{"compound": "monolayer HfS₂ supported by a polar CuInP₂Se₆ monolayer", "system": "√3×√3 on 1×1 cells, rotated by 30°, the polar layer strained to fit, as the polar layer's dipole switches from away from HfS2 to toward it", "method": "HSE06-D3(BJ) on r2SCAN+rVV10 geometries", "remark": "not checked against measurements", "change in the electrostatic potential step (vacuum above minus below) [V]": 0.711}
{"compound": "bare monoclinic ZrO2(-111)", "system": "W atom (bonded to 6 C) of intact adsorbed W(CO)6, coverage 0.75 per nm²", "method": "HSE06 ΔSCF on r2SCAN+rVV10 geometries", "remark": "its lab check passed, but had no case like this; its calibration, in a metal, may not carry over; less sure for a transition metal in a compound", "core-level W 4f7/2 binding energy (from the vacuum level of the adsorbate-free surface, calibrated to one measured line) [eV]": 36.17}
{"compound": "zinc-blende cadmium telluride", "space_group": "F-43m, No. 216", "system": "substitutional Au impurity at the Cd site (AuCd), charge -1, atom: Cd with 4 Te at 2.80 to 2.86 Å, 4.6 Å from the defect", "method": "HSE06 ΔSCF on r2SCAN geometries", "remark": "such values missed their lab check, which had only other elements", "core-level Cd 3d binding-energy shift (relative to the perfect crystal) [eV]": -0.33}
{"compound": "otherwise H-passivated Ge(001)-2×1 surface", "system": "reaction Br* + H* → HBr(g) (recombinative desorption) at facing atoms of two dimer rows (Ge-Br and Ge-H), 2.56 nm² cell", "method": "r2SCAN+rVV10", "remark": "not checked against measurements; its electronic state is in doubt", "reaction energy (to the separated products) [eV]": 2.58, "reaction energy (to the adsorbed products, before desorption) [eV]": 2.26, "desorption energy of the gaseous product [eV]": 0.31}